crystal; system; method; result
third transition state in the aqueous cleavage of the B-O bond of B(OH)2-OSi(OH)3 (a cluster model of borosilicate glass) by HF; "6 further explicit waters, etchant at 1 mol/L, associative path; at this point: B-O breaks"; ωB97M-V/SMD//B3LYP-D4; "Wiberg bond order between the central B and the leaving O 0.29; central B atomic charge (IAO) 0.99 e; intrinsic atomic orbital (IAO) charge of the departing oxygen -0.83 e"
first transition state in the aqueous cleavage of the B-O bond of B(OH)F-OSi(OH)3 (a cluster model of borosilicate glass) by HO2⁻ (keeping its O-O bond); "3 further explicit waters, etchant at 1 mol/L, associative path; at this point: B-O forms and H transfer"; ωB97M-V/SMD//B3LYP-D4; "Wiberg bond order between the central B and the leaving O 0.93; central B atomic charge (IAO) 0.97 e; intrinsic atomic orbital (IAO) charge of the departing oxygen -0.90 e; WBI(B–O, forming) 0.29"
third intermediate in the aqueous cleavage of the B-O bond of B(OH)2-OSi(OH)3 (a cluster model of borosilicate glass) by water; "2 further explicit waters, in pure water, associative path; at this point: adduct"; ωB97M-V/SMD//B3LYP-D4; "Wiberg bond order between the central B and the leaving O 0.65; central B atomic charge (IAO) 0.88 e; intrinsic atomic orbital (IAO) charge of the departing oxygen -0.90 e"